Computed values

According to r2SCAN+D3(BJ), oxygen substituting for fluorine ($\mathrm{O_{F}}$) (site 3 of 3) in monoclinic B$_{2}$F$_{8}$V (#12) (12.5% O) has a lattice constant a of 9.346 Å, a b lattice parameter of 6.097 Å, a c of 4.599 Å, an average nearest-neighbor distance at the doped site of 1.413 Å and a change in average atomic volume of -0.860 %.